hybrid DFT (HSE06) predicts that an H interstitial defect near the Al₂O₃–In₀.₅Ga₀.₅As(110) interface (8.0 Å into the In0.5Ga0.5As from interface 2, the lower (110) face of In0.5Ga0.5As against Al2O3, bonded to 1 As at charge +1, bonded to 1 Ga at charge -1) (remark: one site in one model; one charge is only metastable; this method missed its lab check) has an ε_vert(0→+1) − E_VBM(In₀.₅Ga₀.₅As) of 0.69 eV, an ionic relaxation energy in charge state +1 after a vertical transition from charge state 0 of 0.39 eV and a mass-weighted atomic displacement on charge capture or emission, ΔQ (+1/0) of 3.4 amu^½ Å.